First-principles data

compound & space group & case & theory & remark & result \\
\hline
gas-phase reaction e + AlCl(OSiH₃) → Al(OSiH₃) + Cl⁺ + 2e & - & - & r2SCAN-D4//ωB97X-D3(BJ) & not checked against measurements & thermochemical threshold energy at 0 K 16.31 eV \\
an isolated pair of neutral Sc and Au atoms & - & lowest electronic state found, spin-unrestricted & scalar-relativistic PBE0 & unlike r2SCAN's & net number of unpaired spins (0.3 Å apart) 0.00 \\
monoclinic arsenic tritelluride & - & Cl in an interstitial position & HSE & this charge state isn't settled & distance from the Cl atom to its nearest neighbour, Te (charge +1) 2.46 Å; distance from the Cl atom to its nearest neighbour, Te (charge -1) 3.00 Å \\
a-In-Zn-O (cation ratio In:Zn = 1:2) & - & O atom (bonded to 1 In and 3 Zn at 1.96 to 2.21 Å), pristine structure from quench run 1 & r2SCAN with semicore states & such values missed their lab check; a learned potential made the glass & quadrupole coupling C_Q of ¹⁷O 4.51 MHz \\
a-Ga-Zn-O (cation ratio Ga:Zn = 1:1) & - & O vacancy holding one H (charge 0; as H on metal; the missing O was bonded to 2 Ga and 1 Zn; nearest metals Zn at 1.8 Å, Ga at 1.9 Å, Ga at 2.1 Å, Zn at 3.4 Å and Ga at 3.5 Å) & LAK on r2SCAN geometries & not checked against measurements; a learned potential made the glass; this form is never the stable one in HSE06 & standard deviation of the whole ESR pattern from In, Ga and H hyperfine splittings 112.0 mT; standard deviation of the whole ESR pattern from In, Ga and H hyperfine splittings (without the nucleus that adds most) 17.2 mT; participation ratio of the spin (as a share of a cell of about 160 atoms) 0.034 \\
polar orthorhombic (Pca21) HfO$_{2}$ with Sc on 6.25% of the cation sites and compensating vacancies on 1.56% of the O sites & - & (001) film, -2% biaxial strain, one Hf$_{30}$Sc$_{2}$O$_{63}$ SQS & r2SCAN+rVV10 & - & mean Born effective charge of Sc 3.91 e; mean Born effective charge of Hf 5.18 e; mean Born effective charge of O -2.59 e \\
free pair of neutral potassium and ruthenium atoms & - & collision: head-on, energy: CM frame, electronic state: lowest found & scalar-relativistic r2SCAN & not checked against measurements & distance of closest approach (at 1000 eV) 0.571 Å; distance of closest approach (at 3000 eV) 0.3905 Å \\
Pd2Al3 & P-3m1 & off-center C on Pd's site & LAK + defect scattering theory & not checked against measurements & residual resistivity in the dilute limit (averaged over directions) 35.1 μΩ cm per at.% \\